DFT results

formula	symmetry	system	theory	remark	result
K2MnI3Cl3	Fmm2	-	DFT (LDA)	doubtful: it includes the strain energy of another functional's geometry	E_form -1.30 eV/atom
Pt3Ag	P-6m2	neutral N interstitial, 36-atom cell	hybrid DFT (HSE06)	-	electronic DOS in a window of about ±0.4 eV centered on the Fermi energy 0.660 states/eV per atom
MgZn4S4Te	R3m	(11-20) surface, 3.9 Å film	OFR2	doubtful: it includes the strain energy of another functional's geometry	surface formation energy 0.36 J/m2
Ba4AgIn	P4/mmm	-	DFT (r2SCAN)	-	average volume per atom 46.4 A^3/atom
Ca2RuH6	Fm-3m	-	hybrid DFT (HSE06)	-	calculated bandgap energy 3.91 eV
Zr5Si3	P-31m	Al_Si, 1 in 18	r2SCAN+SOC	doubtful: it includes the strain energy of another functional's geometry	substitution energy 1.22 eV
NiBi2F8	-	neutral V_Bi in a sheet, 33-atom cell	HISS	doubtful	calculated largest spacing between adjacent energy levels near the Fermi level 3.499 eV
Mn2Fe2Co	R3m	(11-20) facet, 3.6 Å film	PBEsol+DMFT	-	largest screened d-shell local moment in the paramagnetic phase 3.565 μB; maximum equal-time d-shell moment 3.717 μB